First-principles data

Q: What does r2SCAN+rVV10 give for AuYTe2 (R-3m)?
A: The calculated energy band gap is 0.97 eV.

Task: estimate the DFT (r2SCAN) result for GdRb3O3 (C2/m).
Answer: enthalpy of formation -2.03 eV per atom

Q: What does DFT-PBE give for TiAsS (Immm)?
A: The enthalpy of formation is -0.96 eV per atom.

Q: What does hybrid DFT (HSE06) give for CdBaOSe (P6_3mc)?
A: The calculated energy band gap is 2.66 eV.

Q: What does DFT (r2SCAN) give for BeCuLa3S6 (P6_3)?
A: The net magnetic moment μ is 0.00 Bohr magnetons per atom.

Q: What does DFT (r2SCAN) give for Ba2CuHgO5 (P4/mmm)?
A: The enthalpy of formation is -1.53 eV per atom.

Task: estimate the DFT (r2SCAN) result for AlPdSm (P-62m) (remark: 4f moments left out).
Answer: net magnetic moment μ 0.00 Bohr magnetons per atom

Task: estimate the r2SCAN+U result for manganese antimonate (P-31m).
Answer: D_calc 5.96 g/cm3

Q: What does DFT-PBE give for Au7Pt3Ba8Cs2 (Amm2)?
A: The enthalpy of formation is -0.67 eV per atom.

Q: What does hybrid DFT (HSE06) give for LaTlSe2 (R-3m)?
A: The calculated minimum direct band gap is 2.68 eV.

Q: What does DFT (r2SCAN) give for WTaSi4 (P6_422)?
A: The enthalpy of formation is -0.34 eV per atom.

Q: What does r2SCAN+rVV10 give for AgLiF6 (R-3)?
A: The net magnetic moment μ is 0.00 Bohr magnetons per atom.

Task: estimate the DFT (r2SCAN) result for MgPd2Sn (P4/mmm).
Answer: D_calc 8.80 g/cm3, energy above the convex hull of competing phases 32 meV atom⁻¹, E_coh 3.93 eV per atom and density of states at the Fermi level 0.32 per eV per atom

Q: What does DFT (r2SCAN) give for NiAs-type platinum monobismuthide?
A: The net magnetic moment μ is 0.00 Bohr magnetons per atom.

Q: What does G₀W₀@r2SCAN give for TlBiCl6 (P312)?
A: The calculated G₀W₀ gap is 3.40 eV.

Task: estimate the DFT (r2SCAN) result for double perovskite ScBa2SbO6.
Answer: D_calc 6.42 g/cm3, energy above the convex hull of competing phases -126 meV atom⁻¹ and E_coh 5.72 eV per atom
In the lab, ScBa2SbO6 (tetragonal) shows a density of 6.54 g/cm³.

Task: estimate the DFT (r2SCAN) result for LiIO2Cl2 (Cmcm).
Answer: net magnetic moment μ 0.00 Bohr magnetons per atom

Q: What does the study of doping limits (r2SCAN+rVV10, against HSE06's band edges) give for Lu2BaTe4 (Pnma)?
A: The p-type Fermi level limit above E_v is -0.96 eV and the n-type doping limit below the conduction band minimum is -0.97 eV.

Task: estimate the DFT (r2SCAN) result for NaSrErF6 (P3).
Answer: enthalpy of formation -4.11 eV per atom

Q: What does PBEsol give for Si: the Si(001) surface with 2 Ge, 1 Sb and 1 Si added, structure 24cbec?
A: The ΔE vs. initial structure is -1.70 eV.

Task: estimate the DFT (r2SCAN) result for yttrium oxyfluoride (P-3m1).
Answer: net magnetic moment μ 0.00 Bohr magnetons per atom

Task: estimate the r2SCAN result for ⅔ H + ⅓ N on the C face of 3C-SiC(111) at −0.5% strain.
Answer: ionization energy 4.68 eV and electron affinity 3.00 eV

Task: estimate the DFT (r2SCAN) result for Pd12Mg4Pr3Ca3 (R3m) (remark: 4f moments left out).
Answer: net magnetic moment μ 0.00 Bohr magnetons per atom

Q: What does G₀W₀@r2SCAN give for ZrPbSi2O8 (I-4m2)?
A: The calculated G₀W₀ gap is 3.54 eV.